When B on Si's site next to P on Si's site in β-Si3N4 (space group P63/m) (charge -1, spin 1/2, about C1 symmetry, nucleus: N with 1 P at 1.72 Å and 2 Si at 1.74 to 1.75 Å, 1.72 Å from the atom with the most spin) is calculated with r²SCAN on HSE06 geometries (remark: this charge is never the stable one; in a test radical the isotropic part was over 25% off the all-electron value), the a_iso(¹⁴N) is 28.2 MHz and the ¹⁴N anisotropic hyperfine constant b (A∥ = a + 2b) is 3.18 MHz.

We ran r²SCAN on HSE06 geometries on the Si_Ga–v_Ga pair in wurtzite GaN (space group P6_3mc, #186) (charge -1, spin 1/2, about C1 symmetry, nucleus: N with 3 Ga at 1.92 to 1.93 Å, with the most spin) (remark: in a test radical the isotropic part was over 25% off the all-electron value) and found that its a_iso(¹⁴N) is 59.9 MHz and its ¹⁴N anisotropic hyperfine constant b (A∥ = a + 2b) is 36.6 MHz.

We ran PBEsol on HSE06 geometries on Si on N's site in wurtzite AlN (space group P63mc) (charge +2, spin 3/2, about C3v symmetry, nucleus: N with 4 Al at 1.84 to 1.91 Å, 3.17 Å from the atom with the most spin, mean of 6 alike) and found that its a_iso(¹⁴N) is 2.65 MHz, its ¹⁴N anisotropic hyperfine constant b (A∥ = a + 2b) is 1.26 MHz, its quadrupolar coupling constant CQ for nitrogen-14 is 0.21 MHz and its site spin magnetisation (Voronoi-cell integration) is 0.070 electrons.